{"formula": "gaseous Co(MeCp)(C4H6)", "case": "name: (butadiene)(methylcyclopentadienyl)cobalt", "xc": "B2GP-PLYP-D3(BJ)//ωB97X-D3(BJ)", "remark": "not checked against measurements; the double hybrid and the other functionals disagree; a ground state's spin is unsure; spin-contaminated", "AEA with rearrangement upon electron attachment [eV]": -0.88}
{"formula": "gaseous MoO2", "case": "name: molybdenum dioxide", "xc": "PBE0-D3(BJ)//ωB97X-D3(BJ)", "AEA [eV]": 2.06}
{"formula": "gaseous Hf(iPr)(NMe2)2", "case": "name: bis(dimethylamido)(isopropyl)hafnium", "xc": "ωB97M-V//ωB97X-D3(BJ)", "remark": "not checked against measurements", "AEA [eV]": 0.20}
{"formula": "gaseous LaH(tBu)", "case": "name: (tert-butyl)hydridolanthanum", "xc": "ωB97M-V//ωB97X-D3(BJ)", "remark": "not checked against measurements", "AEA [eV]": 0.70}
{"formula": "gaseous AsMe(NEt2)", "case": "name: (diethylamido)(methyl)arsenic", "xc": "ωB97M-V//ωB97X-D3(BJ)", "remark": "not checked against measurements", "AEA [eV]": 0.71}
{"formula": "gaseous Mn(CO)2(PF3)", "case": "name: dicarbonyl(trifluorophosphine)manganese", "xc": "ωB97M-V//ωB97X-D3(BJ)", "remark": "not checked against measurements; a ground state's spin is unsure; spin-contaminated", "AEA [eV]": 1.39}
{"formula": "gaseous CrO3", "case": "name: chromium trioxide", "xc": "ωB97M-V//ωB97X-D3(BJ)", "remark": "unsure, as CCSD(T) disagrees; the double hybrid and the other functionals disagree", "AEA [eV]": 4.00}
{"formula": "gaseous P(NEtMe)(OH)", "case": "name: (ethylmethylamido)(hydroxo)phosphorus", "xc": "ωB97M-V//ωB97X-D3(BJ)", "remark": "not checked against measurements", "AEA [eV]": 0.57}
{"formula": "gaseous CrCp(CO)", "case": "name: carbonyl(cyclopentadienyl)chromium", "xc": "ωB97M-V//ωB97X-D3(BJ)", "remark": "not checked against measurements; spin-contaminated; a structure keeps a stray imaginary mode", "AEA [eV]": 0.27}
{"formula": "gaseous W(CO)5", "case": "name: pentacarbonyltungsten", "xc": "r²SCAN-D4//ωB97X-D3(BJ)", "AEA [eV]": 2.39}
{"formula": "gaseous Cu(allyl)", "case": "name: (allyl)copper", "xc": "CCSD(T)//ωB97X-D3(BJ)", "remark": "not checked against measurements", "AEA [eV]": 0.62, "anion VDE [eV]": 0.68}
{"formula": "gaseous La(CF3)2", "case": "name: bis(trifluoromethyl)lanthanum", "xc": "r²SCAN-D4//ωB97X-D3(BJ)", "remark": "not checked against measurements; the neutral has a lower form; this method's vertical and adiabatic electronic energies are in an impossible order, so at least one is poor", "AEA with rearrangement upon electron attachment [eV]": 2.97}
{"formula": "gaseous Ru(CO)2(NCMe)", "case": "name: (acetonitrile)dicarbonylruthenium", "xc": "ωB97M-V//ωB97X-D3(BJ)", "remark": "not checked against measurements", "AEA [eV]": 1.29}
{"formula": "gaseous TaO(OH)(OtBu)2", "case": "name: bis(tert-butoxo)(hydroxo)oxotantalum", "xc": "r²SCAN-D4//ωB97X-D3(BJ)", "remark": "not checked against measurements; the ion is at best metastable", "AEA to a weakly bound anionic complex of fragments [eV]": 0.21, "negative-ion vertical detachment energy (ion made up of loosely held fragments) [eV]": 3.48}
{"formula": "gaseous MoCl5(SH)", "case": "name: pentachloro(sulfanyl)molybdenum", "xc": "ωB97M-V//ωB97X-D3(BJ)", "remark": "not checked against measurements", "AEA [eV]": 4.83}
{"formula": "gaseous VCl2(OtBu)", "case": "name: (tert-butoxo)dichlorovanadium", "xc": "ωB97M-V//ωB97X-D3(BJ)", "remark": "not checked against measurements", "AEA [eV]": 2.13}
{"formula": "gaseous Mn(SiH3)(CO)4", "case": "name: tetracarbonyl(silyl)manganese", "xc": "ωB97M-V//ωB97X-D3(BJ)", "remark": "not checked against measurements; far from the other functionals", "AEA [eV]": 2.34}
{"formula": "gaseous S(NEtMe)2", "case": "name: bis(ethylmethylamido)sulfur", "xc": "CCSD(T)//ωB97X-D3(BJ)", "remark": "not checked against measurements; the ion is at best metastable", "AEA to a weakly bound anionic complex of fragments [eV]": -0.39, "negative-ion vertical detachment energy (ion made up of loosely held fragments) [eV]": 1.97}
{"formula": "gaseous SbCl2(NHMe2)", "case": "name: dichloro(dimethylamine)antimony", "xc": "ωB97M-V//ωB97X-D3(BJ)", "remark": "not checked against measurements", "AEA [eV]": 1.95}
{"formula": "gaseous Cu(acac)(thf)", "case": "name: (acetylacetonato)(tetrahydrofuran)copper", "xc": "r²SCAN-D4//ωB97X-D3(BJ)", "remark": "not checked against measurements; the ion is at best metastable; a dipole-bound anion wouldn't show in this basis", "AEA to a weakly bound anionic complex of fragments [eV]": -0.11}
{"formula": "gaseous Sc(OAc)3", "case": "name: tris(acetato)scandium", "xc": "ωB97M-V//ωB97X-D3(BJ)", "remark": "not checked against measurements; the ion is at best metastable", "AEA [eV]": -0.29, "anion VDE [eV]": 1.41}
{"formula": "gaseous YCl3(NCMe)", "case": "name: (acetonitrile)trichloroyttrium", "xc": "r²SCAN-D4//ωB97X-D3(BJ)", "remark": "not checked against measurements", "AEA with rearrangement upon electron attachment [eV]": 1.61, "vertical detachment energy (VDE) of the structurally rearranged anion [eV]": 3.44}
{"formula": "gaseous Rh(NH2)2", "case": "name: diamidorhodium", "xc": "r²SCAN-D4//ωB97X-D3(BJ)", "remark": "not checked against measurements; a ground state's spin is unsure; this method's vertical and adiabatic electronic energies are in an impossible order, so at least one is poor", "AEA [eV]": 1.17}
{"formula": "gaseous Mo(NCMe)2", "case": "name: bis(acetonitrile)molybdenum", "xc": "ωB97M-V//ωB97X-D3(BJ)", "remark": "not checked against measurements; the ion may have a lower form", "AEA [eV]": 1.23}